DFT results

At the r2SCAN level, a Zn dopant on a Ge site in VMo4GeSi2 (C2/c) (1 in 4) shows a density of states within about 0.4 eV of the Fermi level of 0.579 states/eV per atom.

At the HSE06 level, the (1 1 0) facet of AuZn4Ga (P4/mmm) (7.3 Å film) (remark: doubtful) shows a density of states within about 0.2 eV of the Fermi level of 0.207 states/eV per atom.